{"compound": "C15 ScIr2", "space_group": "Fd-3m", "system": "(110) in-plane biaxial strain of +1.6%, no out-of-plane cell relaxation", "method": "DFT-PBE", "density of states N(E) averaged over approximately E_F ± 0.2 eV [states/eV per atom]": 0.700, "total energy per atom referenced to zero strain [meV per atom]": 12.88, "average in-plane normal stress (+ tensile, − compressive) [GPa]": 7.432}
{"compound": "Ti2HfMoC4", "space_group": "P2/m", "system": "+3.6% axial strain along [001] at fixed cross-section", "method": "DFT-PBE", "density of states N(E) averaged over approximately E_F ± 0.2 eV [states/eV per atom]": 0.407, "σ_uniaxial (tensile > 0) [GPa]": 16.94}
{"compound": "NbMoSSe3", "space_group": "P3m1", "method": "r2SCAN+rVV10", "density of states N(E) averaged over approximately E_F ± 0.2 eV [states/eV per atom]": 0.443}
{"compound": "Hf3C2", "space_group": "P6_3/mmc", "method": "LDA (VWN)", "density of states N(E) averaged over approximately E_F ± 0.2 eV [states/eV per atom]": 0.265}